Computed values

Rb2CuTaSe4 [Fddd], Ba_Rb defect / r2SCAN+rVV10 with HSE06 band edges (remark: further charges may be stable) / number of unpaired electrons in the +1 charge state: 0.00 / number of unpaired electrons in the 0 charge state: 1
NpP2O7 [Pa-3], v_O^{×} defect, site 4b at 0.5 0.5 0.5, O-rich / r²SCAN (remark: Another defect let the crystal relax to a form that is 5 meV per atom lower, so the crystal is unstable at 0 K, and these numbers are for the undistorted form) / formation energy E_f: 4.0 eV
beta-RbMnCl3·2H2O, (011) surface, outermost layer Rb, subsurface Cl, from the bulk band edges / HSE / ionization potential: 6.7 eV
alpha-aluminum oxide, Mg_Al–Ga_Al center / r²SCAN / ε(+/0) − E_v: -0.10 eV / ε(0/-) − E_v: 0.20 eV